{"formula": "NaMn6(P3O10)(P2O7)2", "sg": "P21/m", "xc": "r2SCAN+U", "Curie-Weiss temperature θCW [K]": -4.1}
{"formula": "CrFeLi2O4", "sg": "P-1", "xc": "r2SCAN+U", "magnetic moment per atom [Bohr magnetons per atom]": 0.2}
{"formula": "Zr3Ag2Al7", "sg": "R-3m", "xc": "r²SCAN", "ε′(633 nm)": 5.9, "ε2 at 633 nm": 23}
{"formula": "Al2CrCuPt2Ti2", "sg": "P-4m2", "xc": "r²SCAN", "remark": "metallic, and in good metals electrons carry most of the heat", "Pugh's ratio B/G": 2.15, "longitudinal wave speed cL [km/s]": 5.59, "transverse acoustic velocity [km/s]": 3.00, "average speed of sound [km/s]": 3.35, "Debye temperature TD [K]": 413, "minimum lattice thermal conductivity κ_min [W/m-K]": 1.1}